First-principles data

tungsten [Im-3m, #229], Y substituting for W at the unstable stacking fault for 1/2[1-11] slip on (110) by PBEsol on r2SCAN geometries (remark: not checked against measurements) => segregation energy (on the site nearest the fault plane, negative if bound) -0.708 eV
bimolecular gas-phase exchange WOF₄ + Si₂H₆ → WH(O)F₃ + SiH₃SiH₂F by ωB97M-V//ωB97X-D3(BJ) (ωB97X-V for some structures) => Eckart tunneling factor at the highest transition state (100 °C) 1, Eckart tunneling factor at the highest transition state (200 °C) 1, Eckart tunneling factor at the highest transition state (300 °C) 1, Eckart tunneling factor at the highest transition state (400 °C) 1
reactant complex of the gas-phase ligand exchange Ir(acac)(cod) + AlH3 → IrH(cod) + AlH2(acac), singlet; acac: acetylacetonate, cod: 1,5-cyclooctadiene by ωB97M-V//ωB97X-D3(BJ) (remark: not checked against measurements) => enthalpy at 298 K relative to the separated reactants -72.4 kJ/mol
the reaction NH2* → NH* + H* on Ir(211) precovered with 9.1 NH per nm², 1.09 nm² cell by r2SCAN+rVV10//rev-vdW-DF2 (remark: not checked against measurements; the layer rearranges into a higher form than its reference, and a lower one may exist) => reaction energy (each species adsorbed separately) 0.62 eV
amorphous Si₃N₄ film surface with NH₂ and NH site densities of 4.3 and 4.3 nm⁻², respectively, reaction [C5H7O2]* + Mo(NtBu)2(NMe2)2 → NMe2* + [C5H7O2]Mo(NtBu)2(NMe2) (Mo(NtBu)2(NMe2)2 = bis(tert-butylimido)bis(dimethylamido)molybdenum) at a full inhibitor layer of acetylacetone (enol) (bound by Hacac + NH2* → C5H7O2* + NH3; 3.4 per nm²), simulation cell cross-section 1.16 nm² by r2SCAN+rVV10 (remark: not checked against measurements; from a constrained structure, not a true saddle; its edge-sharing tetrahedra may be unusually reactive; one patch of a glass that a learned potential made; the slab has a lower form) => transition-state energy (relative to the separated reactants) 4.70 eV
a (110) superlattice of perovskite SrTiO3 and BaTiO3, 1 and 3 cation planes in turn, stress-free by PBEsol (remark: not checked against measurements) => energy relative to 0.25 perovskite SrTiO3 + 0.75 perovskite BaTiO3 14.3 meV per formula unit
AlN(0001), with NH2 on three in four of the top Al atoms and NH3 on the rest, carrying the product of N-H* + Mo(NtBu)2(NMe2)2 → N-Mo(NtBu)2(NMe2)* + HNMe2, reaction Mo(NtBu)2(NMe2)* + H2 → MoH(NtBu)2* + HNMe2, 10 Pa gas pressure, 1.00 nm² cell by transition-state theory on rev-vdW-DF2//r2SCAN+rVV10 (remark: not checked against measurements; the adsorbed and transition states count from slightly different forms of the surface; the polar slab has an unscreened field; the precursor's own reaction is doubtful; the reference surface relaxed to a lower form) => log10 of the net rate per site in s⁻¹, ignoring competing reactions (150 °C) -17.4, log10 of the net rate per site in s⁻¹, ignoring competing reactions (250 °C) -13.5, log10 of the net rate per site in s⁻¹, ignoring competing reactions (350 °C) -11.0, log10 of the net rate per site in s⁻¹, ignoring competing reactions (450 °C) -9.1
splitting of surface-bound MoF into adsorbed molybdenum and fluorine atoms on Si-terminated tetragonal MoSi₂(112) by rev-vdW-DF2 (remark: this method puts whole depositions too far uphill) => reaction energy (each species adsorbed separately) 0.08 eV
zinc-blende-type AlN alloyed with In at a cation fraction of 8.33%, fully relaxed, single Al₄₄In₄N₄₈ SQS by r2SCAN+rVV10 (remark: not checked against measurements) => energy relative to the wurtzite phase 49.8 meV per formula unit
tetragonal (P42/nmc) Hf₀.₅Zr₀.₅O₂ doped with 12.5 at.% Si (cation basis), fully relaxed, single Hf₁₄Zr₁₄Si₄O₆₄ SQS by LDA (remark: the same calculation in r2SCAN+rVV10 missed its lab check; the tetragonal cell is distorted, and is tetragonal only on average; the cell is held, and may deform if free) => mean static permittivity (at fixed strain) 27.7, lowest principal static permittivity (at fixed strain) 19.8, middle principal static permittivity (at fixed strain) 30.9, highest principal static permittivity (at fixed strain) 32.6
diamond-cubic germanium [Fd-3m, #227], substitutional tellurium dopant (Te_Ge), 1×10²⁰ cm⁻³ of defects in the +2 charge state, neglecting phonon-carrier scattering by PBEsol (partly with r2SCAN force constants) + T-matrix and Boltzmann transport (remark: the same calculation in r2SCAN missed its lab check on dopants that give free carriers; from a small supercell, whose images affect the defect strongly; the host's gap nearly or wholly closes in this functional) => reduction of the lattice thermal conductivity at 300 K 26 %, added thermal resistivity at 300 K 6.9 m K/kW
amorphous gallium zinc oxide with an atomic Ga:Zn ratio of 1:5, H atom (neighbours Zn at 1.68 Å (which has 3 O), Ga at 1.77 Å (3 O); nearest O at 2.54 and 2.74 Å) at an O vacancy holding one H (charge 0; as H on metal; the missing O was bonded to 1 Ga and 3 Zn; nearest metals Ga at 1.6 Å, Zn at 2.0 Å, Zn at 2.1 Å, Zn at 2.8 Å and Ga at 3.2 Å) by LAK on r2SCAN geometries (remark: not checked against measurements; a learned potential made the glass; this form is never the stable one in HSE06) => isotropic ¹H hyperfine coupling 201 MHz, principal ¹H hyperfine value (smallest in size) 195 MHz, principal ¹H hyperfine value (middle in size) 197 MHz, principal ¹H hyperfine value (largest in size) 211 MHz
amorphous Al₂O₃ with 7.2 OH/nm², reaction O-[C3H9Si]* + GaMe3 → O-GaMe2* + [C3H9Si]Me (GaMe3 = trimethylgallium) at a full inhibitor layer of (dimethylamino)trimethylsilane (bound by SiMe3(NMe2) + H* → SiC3H9* + C2H7N; 2.7 per nm²), simulation cell cross-section 1.11 nm² by optB88-vdW//r2SCAN+rVV10 (remark: not checked against measurements; one patch of a glass that a learned potential made; the slab has a lower form) => transition-state energy (relative to the separated reactants) 1.21 eV, activation barrier (from the adsorbed state) 1.97 eV, reaction energy (from the separated reactants to the adsorbed products) -0.30 eV, reaction energy (from the separated reactants to the separated products) 0.44 eV
ionization of C₃H₃O₄⁻ to its conjugate base C₃H₂O₄²⁻ and H⁺ in aqueous solution, ligand, in any protonation state: malonate by ωB97M-V/SMD//B3LYP-D4 with no outer waters and a literature proton hydration energy (remark: this method missed its lab check; the method's mean absolute error on like measurements is 3.0 log units) => pKa at 25 °C 10.9, standard Gibbs energy of reaction at 25 °C 62.4 kJ/mol
Si(100)-(2×1):F with one F per dimer atom, etch step (*Si)2SiF2 + H2O(g) → (*Si)SiF2(OH) + *SiH (H2O breaking the Si-Si back bond; once the site has reacted with 1 F2), supercell cross-section 1.18 nm² by HSE06-D3(BJ)//r2SCAN+rVV10 with a ωB97M-V cluster correction (remark: r2SCAN+rVV10 missed its lab check on barriers) => activation barrier (from the adsorbed state) 1.09 eV, transition-state energy (relative to the separated reactants) 0.58 eV, reverse barrier 1.68 eV
amorphous InGaZnO₄ (a-InGaZnO₄), In atom (with a share of the trapped electrons; neighbours O at 2.16, 2.18, 2.43 and 2.59 Å; nearest metal Ga at 2.75 Å; 1.73 Å from the defect) at an O vacancy holding one H (charge -1; as H on metal; the missing O was bonded to 1 In, 1 Ga and 1 Zn; nearest metals Ga at 1.4 Å, In at 1.7 Å, Zn at 2.2 Å, Zn at 3.3 Å and In at 3.5 Å) by r²SCAN (remark: such values missed their lab check, which had only other elements; a learned potential made the glass; metals trap two of the electrons, and in HSE06 such forms are almost never as stable as charge +1) => quadrupole coupling C_Q of ¹¹⁵In -334 MHz, field-gradient asymmetry η 0.72